Computed values

hybrid DFT (HSE06) run on Sr-doped polar orthorhombic (Pca2_1) ZrO2 with Sr on 3.12% of cation sites, compensating vacancies on 1.56% and uncompensated vacancies on 1.56% of the O sites, stress-free, Zr31SrO62 SQS supercell, one configuration (remark: not checked against measurements) finished: Hill average of the bulk modulus, K_H = 197 GPa, shear modulus (Voigt–Reuss–Hill average) = 99 GPa
DFT (r2SCAN) run on amorphous phase of In-Ga-Zn-O with 5:1:6 cation stoichiometry, In atom (neighbours O at 2.14, 2.14, 2.17, 2.20, 2.25 and 2.25 Å; nearest metal Zn at 2.89 Å; 5.0 Å from the defect) at an O vacancy holding one H (charge 0; as H on metal; the missing O was bonded to 1 In, 1 Ga and 1 Zn; nearest metals Zn at 1.7 Å, Ga at 1.8 Å, In at 2.3 Å, Zn at 3.4 Å and Zn at 3.5 Å) (remark: not checked against measurements; a learned potential made the glass; it may ionize in a larger cell; this method's Ga and In couplings were 30 to 70% too small in two measured radicals; the isotropic part lacks core polarization; this form is never the stable one in HSE06) finished: ¹¹⁵In isotropic hyperfine coupling constant = 101 MHz, ¹¹⁵In HFCC (smallest-magnitude principal component) = 95.0 MHz, intermediate-magnitude principal value of the ¹¹⁵In hyperfine tensor = 96.0 MHz, largest-magnitude eigenvalue of the In-115 hyperfine matrix = 112 MHz
r2SCAN+rVV10 run on Q³ α-cristobalite SiO2(101) surface (4.9 SiOH nm⁻²), band of the O-H stretch of hydrogen-bonded OH bonded to Si (one mode per cell) at the reacting site before the step O-HfCl3* + H2S → O-HfCl2(SH)* + HCl (earlier: HfCl4 binds at O-H and loses Cl as HCl), 1.6 nm² supercell finished: avg. bond length (stretching bonds) = 0.969 Å, k_∥ (Cartesian, interatomic, along the bond) = 45.3 eV/Å², H···Cl hydrogen-bond length = 2.26 Å
r2SCAN+rVV10 run on clean Pt(111) surface, surface Pt atom (bonded to 9 Pt, and to N of the adsorbate; 0.1 Å above the adsorbate-free surface's top heavy atom; one of 2 alike) beside reacted SiH(NMe2)3 (split into C6H18N3Si (on Pt) and H (on Pt)), coverage 0.94 × 10¹⁴ cm⁻² (remark: other products may be lower) finished: shortest Pt-Pt bond distance = 2.73 Å, longest Pt–Pt bond = 2.96 Å, r(Pt_surf–N_ads) = 2.19 Å